Simulation summary

* tetragonal Ni2TlSe2 in I4/mmm, (1 0 0) facet, 7.6 Å film: GGA-PBEsol D(E) averaged from about 0.2 eV below to about 0.2 eV above EF 1.073 states/eV per atom
* monoclinic HfTaTe4 in P2/m, two-dimensional (2D) nanosheet, 2 layers: optB88-vdW D(E) averaged from about 0.2 eV below to about 0.2 eV above EF 0.533 states/eV per atom
* tetragonal Ta2W2Mo in I4mm, (1 1 0) facet, 9.1 Å film: GGA-PBE D(E) averaged from about 0.2 eV below to about 0.2 eV above EF 0.750 states/eV per atom
* orthorhombic Ti2GaAl in Pmmm: vdW-DF-cx D(E) averaged from about 0.2 eV below to about 0.2 eV above EF 0.817 states/eV per atom
* orthorhombic Ag2CuSn in Pmn21, (1 0 0) facet, 4.7 Å film: GGA-PBE D(E) averaged from about 0.2 eV below to about 0.2 eV above EF 0.540 states/eV per atom
* gold, (111)-oriented slab, about 12 Å thick: LDA D(E) averaged from about 0.2 eV below to about 0.2 eV above EF 0.304 states/eV per atom
* trigonal CSi3 in P3m1, (11-20) facet, 10.1 Å film: LDA D(E) averaged from about 0.2 eV below to about 0.2 eV above EF 0.181 states/eV per atom
* monoclinic TiSnSe4 in P2/m: vdW-DF2 D(E) averaged from about 0.2 eV below to about 0.2 eV above EF 0.344 states/eV per atom